{"formula": "Cu2MgO4", "sg": "P-1", "case": "element: Li", "xc": "derived from the filling of voids (a learned potential's choice of filling)", "capacity on filling it with Li [mAh/g]": 121}
{"formula": "TmCrO4", "sg": "I41/amd", "xc": "r2SCAN+U", "capacity on filling it with Li [mAh/g]": 46, "mean voltage of filling it with Li [V]": 2.47}
{"formula": "Cd2Mn3O8", "sg": "C2/m", "xc": "r2SCAN+U", "capacity on filling it with Li [mAh/g]": 51, "mean voltage of filling it with Li [V]": 2.43}
{"formula": "Na3VO4", "sg": "Pmn21", "xc": "r²SCAN", "capacity on filling it with Li [mAh/g]": 140, "mean voltage of filling it with Li [V]": 0.45, "largest strain on filling it with Li [%]": 21.2}
{"formula": "F6NiTi", "sg": "R-3", "xc": "r2SCAN+U", "capacity on filling it with Li [mAh/g]": 118, "mean voltage of filling it with Li [V]": 2.63}